compound; symmetry; method; remark; result
Ca4Ta2O9; P21/c; r²SCAN with HSE06 band edges; -; "p-type pinning energy E_pin(p) − E_VBM 2.08 eV; n-type doping limit below the CBM 0.44 eV"
o-MgB12C2; -; r²SCAN with HSE06 band edges; -; "p-type pinning energy E_pin(p) − E_VBM -0.04 eV; n-type doping limit below the CBM 0.59 eV"
scheelite-type CaMoO4; I41/a; r²SCAN with HSE06 band edges; only lower bounds; "p-type pinning energy E_pin(p) − E_VBM 1.24 eV; n-type doping limit below the CBM -0.37 eV"
YP5; P21/m; r²SCAN with HSE06 band edges; -; "p-type pinning energy E_pin(p) − E_VBM -0.51 eV; n-type doping limit below the CBM -1.13 eV"
wurtzstannite Cu2ZnSiSe4; -; r²SCAN with HSE06 band edges; -; "p-type pinning energy E_pin(p) − E_VBM 0.03 eV; n-type doping limit below the CBM 1.05 eV"
AlF3; Cmcm; r²SCAN with HSE06 band edges; only lower bounds; p-type pinning energy E_pin(p) − E_VBM -0.02 eV
NaCl-type SrO; -; r²SCAN with HSE06 band edges; only lower bounds; "p-type pinning energy E_pin(p) − E_VBM 0.15 eV; n-type doping limit below the CBM -0.43 eV"
Ca4Nb2O9; P21/c; r²SCAN with HSE06 band edges; only lower bounds; "p-type pinning energy E_pin(p) − E_VBM 2.03 eV; n-type doping limit below the CBM 0.18 eV"
N2 O6 Sr1; Pa-3; r²SCAN with HSE06 band edges; only lower bounds; "p-type pinning energy E_pin(p) − E_VBM 2.57 eV; n-type doping limit below the CBM 0.39 eV"
Os1 Sb1 Se1; P2_1/c; r²SCAN with HSE06 band edges; -; "p-type pinning energy E_pin(p) − E_VBM -0.15 eV; n-type doping limit below the CBM 0.28 eV"
ZrCuSiAs-type LaZnAsO; -; r²SCAN with HSE06 band edges; -; "p-type pinning energy E_pin(p) − E_VBM -0.87 eV; n-type doping limit below the CBM 0.20 eV"
Ba1 P8; P-1; r²SCAN with HSE06 band edges; -; "p-type pinning energy E_pin(p) − E_VBM -0.40 eV; n-type doping limit below the CBM 0.03 eV"
Sr3Al3Ge2SbO14; P321; r²SCAN with HSE06 band edges; only lower bounds; "p-type pinning energy E_pin(p) − E_VBM 1.67 eV; n-type doping limit below the CBM 1.03 eV"
As2 Zn1; P4_32_12; r²SCAN with HSE06 band edges; only lower bounds; "p-type pinning energy E_pin(p) − E_VBM -0.28 eV; n-type doping limit below the CBM -0.07 eV"
Ag2 S4 Sn1 Zn1; I-4; r²SCAN with HSE06 band edges; -; "p-type pinning energy E_pin(p) − E_VBM 0.12 eV; n-type doping limit below the CBM 0.11 eV"
Ag4 K2 S3; C2/m; r²SCAN with HSE06 band edges; only lower bounds; "p-type pinning energy E_pin(p) − E_VBM -0.49 eV; n-type doping limit below the CBM 0.30 eV"
K1 O2 Tl1; R-3m; r²SCAN with HSE06 band edges; -; "p-type pinning energy E_pin(p) − E_VBM 1.02 eV; n-type doping limit below the CBM -0.89 eV"
Ga1 S5 Sc1 Sr2; Cmc2_1; r²SCAN with HSE06 band edges; only lower bounds; "p-type pinning energy E_pin(p) − E_VBM 0.02 eV; n-type doping limit below the CBM 0.07 eV"
Lu3Al5O12 garnet; -; r²SCAN with HSE06 band edges; -; "p-type pinning energy E_pin(p) − E_VBM 0.77 eV; n-type doping limit below the CBM 0.28 eV"
C1 N2 O1 Sr2; R-3m; r²SCAN with HSE06 band edges; -; "p-type pinning energy E_pin(p) − E_VBM 1.52 eV; n-type doping limit below the CBM 0.69 eV"
langasite-type La3Ga5SnO14; -; r²SCAN with HSE06 band edges; By its imaginary polar vibration the perfect crystal would distort at 0 K, and these numbers are for the undistorted form; "p-type pinning energy E_pin(p) − E_VBM 1.80 eV; n-type doping limit below the CBM 1.32 eV"
B6 O13 Zn4; I-43m; r²SCAN with HSE06 band edges; only lower bounds; "p-type pinning energy E_pin(p) − E_VBM 1.08 eV; n-type doping limit below the CBM 0.30 eV"
As4 Be1 Ge2 Zn1; I-4; r²SCAN with HSE06 band edges; -; "p-type pinning energy E_pin(p) − E_VBM -0.32 eV; n-type doping limit below the CBM 0.25 eV"
Ga1 Ir2 Nb2 Sb1; I-42d; r²SCAN with HSE06 band edges; -; "p-type pinning energy E_pin(p) − E_VBM 0.34 eV; n-type doping limit below the CBM -0.13 eV"
rhombohedral BiI3; -; r²SCAN+rVV10 with HSE06 band edges; -; "p-type pinning energy E_pin(p) − E_VBM 0.58 eV; n-type doping limit below the CBM 0.70 eV"
chalcopyrite CuAlSe2; I-42d; r²SCAN with HSE06 band edges; -; "p-type pinning energy E_pin(p) − E_VBM -0.29 eV; n-type doping limit below the CBM 1.15 eV"
Ca2 O8 Ti3; C2/m; r²SCAN with HSE06 band edges; only lower bounds; "p-type pinning energy E_pin(p) − E_VBM 1.82 eV; n-type doping limit below the CBM -0.32 eV"
Ba5 S1 Se4; Immm; r²SCAN+rVV10 with HSE06 band edges; -; "p-type pinning energy E_pin(p) − E_VBM -0.28 eV; n-type doping limit below the CBM -1.53 eV"
Cu2 Hg1 O4; I4_1/a; r²SCAN with HSE06 band edges; -; "p-type pinning energy E_pin(p) − E_VBM 0.09 eV; n-type doping limit below the CBM -0.98 eV"
K1 P3 Zn4; R-3m; r²SCAN with HSE06 band edges; -; "p-type pinning energy E_pin(p) − E_VBM -0.42 eV; n-type doping limit below the CBM 0.38 eV"
As1 La1 Se1 Sr1; R3m; r²SCAN+rVV10 with HSE06 band edges; -; "p-type pinning energy E_pin(p) − E_VBM 0.48 eV; n-type doping limit below the CBM -0.05 eV"
Ge1 Mg1 O6 Te1; P-31c; r²SCAN with HSE06 band edges; only lower bounds; "p-type pinning energy E_pin(p) − E_VBM 1.79 eV; n-type doping limit below the CBM 0.86 eV"